When a Si dangling bond (backed by two Si and one Ge, a centre of the Pb family) near the interface of SiO₂ on biaxially strained Si₀.₅Ge₀.₅(001) (in-plane lattice constant of Si) (0.9 Å into the Si0.5Ge0.5 from interface 1, total charge 0, reaction: Si• + NH3 → Si-NH2 + H) is calculated with r2SCAN (remark: one path at one site in one model; the bonds that change differ from those named; the released atom ends up bonded, not free; may include a change elsewhere in the stack; the products have a lower arrangement; not checked against measurements), the final-state energy relative to the isolated neutral dangling bond and gas-phase NH₃ is 0.01 eV. We ran RPBE on a Si dangling bond (backed by two O and one Ge) near the interface of SiO2 on Ge(001) (1.1 Å into the amorphous SiO2 from interface 2, total charge 0, reaction: Si• + NH3 → Si-NH2 + H) (remark: one path at one site in one model; the bonds that change differ from those named; the released atom ends up bonded, not free; the products have a lower arrangement; not checked against measurements) and found that its final-state energy relative to the isolated neutral dangling bond and gas-phase NH₃ is 0.65 eV.